Calculated properties

Within HSE06, CaCd [Pnma] (remark: doubtful: it includes the strain energy of another functional's geometry) is found to have a ΔEf of -0.3 eV per atom.